First-principles data

| Compound | Symmetry | Theory | Formation energy [eV/atom] |
|---|---|---|---|
| Tm2CuO4 | P21/c | r2SCAN+U | -3.14 |
| GaTeCl | Pnnm | rev-vdW-DF2 | -0.76 |
| ordered Mg₀.₂₅Zn₀.₇₅O | Pm3̄m, cubic | r2SCAN+rVV10 | -1.96 |
| TmGaO3 | P63cm | DFT (r2SCAN) | -3.08 |
| Sm₃WO₉B | P6₃, hexagonal | r2SCAN+rVV10 | -3.36 |
| Ti₃Sr₂O₈ | Cmmm, orthorhombic | r2SCANh | -3.41 |
| ordered TiSb₀.₅P₀.₅ | P6₃/mmc, hexagonal | DFT (r2SCAN) | -1.01 |
| FeCo5Ga2 | P4/mmm | DFT (r2SCAN) | -0.18 |
| TaRhP | Pnma | DFT (r2SCAN) | -0.86 |
| Au₂BaO₄ | I4₁/a, tetragonal | hybrid DFT (HSE06) | -1.01 |
| Ho6SbO12 | R-3 | DFT (r2SCAN) | -3.42 |
| Na₂Sb₄O₁₁ | R3̄c, rhombohedral | hybrid DFT (HSE06) | -1.48 |